DFT results

According to r²SCAN, Al2 Si1 Zr1 (space group I4/mmm, #139) has a wavenumber of the lowest-lying optical phonon at the Brillouin zone centre (negative if imaginary) of 105.2 cm^-1.
According to PBEsol, Sc2GaN3 (space group C2/m) has a wavenumber of the lowest-lying optical phonon at the Brillouin zone centre (negative if imaginary) of 75.86 cm^-1.
According to PET-OMat-S (machine-learned potential), Rh1 Ta5 (space group P4/mmm, #123) (+2% isotropic strain within the (001) plane) has a wavenumber of the lowest-lying optical phonon at the Brillouin zone centre (negative if imaginary) of 61.22 cm^-1.
At the rev-vdW-DF2 level, ZnGeTe2 (space group P3m1) (remark: doubtful: two programs disagree under rev-vdW-DF2) shows a wavenumber of the lowest-lying optical phonon at the Brillouin zone centre (negative if imaginary) of 49.56 cm^-1.
At the PET-OMat-S (machine-learned potential) level, La2InTe (space group P4/mmm) shows a wavenumber of the lowest-lying optical phonon at the Brillouin zone centre (negative if imaginary) of 43.18 cm^-1.
At the PBEsol level, beta-PbO2 (-2.4% isotropic strain within the (100) plane) shows a wavenumber of the lowest-lying optical phonon at the Brillouin zone centre (negative if imaginary) of 85.02 cm^-1.
At the PBEsol level, chalcopyrite-type ZnGeP2 (+1% isotropic strain within the (110) plane) shows a wavenumber of the lowest-lying optical phonon at the Brillouin zone centre (negative if imaginary) of 94.54 cm^-1.
According to MACE-MPA-0 (machine-learned potential), rutile SnO2 (space group P42/mnm, #136) (-1% uniaxial deformation along [001]) has a wavenumber of the lowest-lying optical phonon at the Brillouin zone centre (negative if imaginary) of 110.9 cm^-1.
According to HSE06, Pd1 Pt5 (space group Cmmm, #65) has a wavenumber of the lowest-lying optical phonon at the Brillouin zone centre (negative if imaginary) of 103.0 cm^-1.
According to LDA, Al1 As2 Ga3 Sb2 (space group P3m1, #156) has a wavenumber of the lowest-lying optical phonon at the Brillouin zone centre (negative if imaginary) of 37.07 cm^-1.
At the rVV10 level, Pt1 S6 Sn1 Ti1 (space group R3, #146) (external pressure of 4 GPa) shows a wavenumber of the lowest-lying optical phonon at the Brillouin zone centre (negative if imaginary) of -58.48 cm^-1.
According to r²SCAN, Ca1 Fe4 Ge4 Sr1 (space group Cmmm, #65) has a wavenumber of the lowest-lying optical phonon at the Brillouin zone centre (negative if imaginary) of 54.89 cm^-1.
According to rVV10, Sn3GeS2Se6 (space group P3m1) (-1.2% uniaxial strain along [1-100]) has a wavenumber of the lowest-lying optical phonon at the Brillouin zone centre (negative if imaginary) of 15.96 cm^-1.
According to r²SCAN, Cd1 O4 Zn3 (space group P-43m, #215) has a wavenumber of the lowest-lying optical phonon at the Brillouin zone centre (negative if imaginary) of 98.20 cm^-1, an isotropic average of the lattice thermal conductivity tensor at 300 K of 17.12 W/m-K and a κl,avg (300 K, no isotope scattering) of 18.36 W/m-K.
According to MACE-MPA-0 (machine-learned potential), Ba3 Se6 Ti2 (space group I4/mmm, #139) (cell parameters taken from Ba3Ti2S6) has a wavenumber of the lowest-lying optical phonon at the Brillouin zone centre (negative if imaginary) of 35.99 cm^-1.
According to PBEsol, Mg1 Sn2 Te4 Zn1 (space group C2/m, #12) has a wavenumber of the lowest-lying optical phonon at the Brillouin zone centre (negative if imaginary) of 35.39 cm^-1.
At the r²SCAN level, Al1 As1 S1 Zn1 (space group R3m, #160) (+1% isotropic strain within the (10-10) plane) shows a wavenumber of the lowest-lying optical phonon at the Brillouin zone centre (negative if imaginary) of 75.22 cm^-1, a mean electronic dielectric constant ε∞ of 6.777 and a direction-averaged n(0) of 2.603.
At the r²SCAN level, AuSnSb (space group P213) shows a wavenumber of the lowest-lying optical phonon at the Brillouin zone centre (negative if imaginary) of 51.47 cm^-1.
At the r²SCAN level, Ba4 Lu1 O10 Y3 (space group Cm, #8) (-2% isotropic strain within the (010) plane) shows a wavenumber of the lowest-lying optical phonon at the Brillouin zone centre (negative if imaginary) of 67.87 cm^-1, a mean electronic dielectric constant ε∞ of 3.751 and a direction-averaged n(0) of 1.937.
At the r²SCAN level, Al1 O4 P1 (space group P21, #4) (+1.2% isotropic strain within the (001) plane) shows a wavenumber of the lowest-lying optical phonon at the Brillouin zone centre (negative if imaginary) of 35.81 cm^-1.
According to PBEsol, SrPtO3 (space group P63mc) (on the lattice of SrNiO3) has a wavenumber of the lowest-lying optical phonon at the Brillouin zone centre (negative if imaginary) of -44.13 cm^-1.
According to PBEsol, In1 S1 (space group Pnnm, #58) (-3% isotropic strain within the (010) plane) (remark: doubtful: it relaxed to a cell whose proportions differ from the given one's by over 8%) has a wavenumber of the lowest-lying optical phonon at the Brillouin zone centre (negative if imaginary) of 40.82 cm^-1, a mean electronic dielectric constant ε∞ of 11.58 and a direction-averaged n(0) of 3.402.
According to PET-OMat-S (machine-learned potential), Al1 O4 W1 (space group Cmmm, #65) (remark: doubtful: it relaxed to a cell whose proportions differ from the given one's by over 8%) has a wavenumber of the lowest-lying optical phonon at the Brillouin zone centre (negative if imaginary) of 158.3 cm^-1.
According to HSE06, SrCaAu2Ga2 (space group P-3m1) (-1.5% uniaxial strain along [1-100]) has a wavenumber of the lowest-lying optical phonon at the Brillouin zone centre (negative if imaginary) of 57.21 cm^-1.
At the r²SCAN level, Mn3 Rh1 (space group Pm-3m, #221) ((001) biaxial strain, ε∥ = +2.25%, ε⊥ = 0) (remark: doubtful) shows a wavenumber of the lowest-lying optical phonon at the Brillouin zone centre (negative if imaginary) of 222.6 cm^-1.
According to rVV10, F1 Hg1 (space group I4/mmm, #139) has a wavenumber of the lowest-lying optical phonon at the Brillouin zone centre (negative if imaginary) of 43.35 cm^-1.
According to PET-MAD-S 1.6 (machine-learned potential), HfRu2Sb2 (space group I4/mmm) has a wavenumber of the lowest-lying optical phonon at the Brillouin zone centre (negative if imaginary) of 16.44 cm^-1.
At the r²SCAN level, At2 Br3 Cl3 Fr3 I1 (space group Cm, #8) shows a wavenumber of the lowest-lying optical phonon at the Brillouin zone centre (negative if imaginary) of 25.56 cm^-1, a mean electronic dielectric constant ε∞ of 3.418 and a direction-averaged n(0) of 1.849.
At the HSE06 level, Li1 Lu2 O6 Ru1 (space group P21/c, #14) (under uniaxial strain of -2.4% in the [010] direction, other dimensions fixed) shows a wavenumber of the lowest-lying optical phonon at the Brillouin zone centre (negative if imaginary) of 60.10 cm^-1.
At the BEEF-vdW level, Ga2 Ge1 Mg1 N4 (space group I-42m, #121) shows a wavenumber of the lowest-lying optical phonon at the Brillouin zone centre (negative if imaginary) of 190.9 cm^-1.
At the PET-OMat-S (machine-learned potential) level, Sr2Ni2OSe2F2 (space group I4/mmm) (at 12 GPa) shows a wavenumber of the lowest-lying optical phonon at the Brillouin zone centre (negative if imaginary) of 118.3 cm^-1.
According to PBEsol, Cu1 Pd1 (space group C2/m, #12) has a wavenumber of the lowest-lying optical phonon at the Brillouin zone centre (negative if imaginary) of 87.01 cm^-1.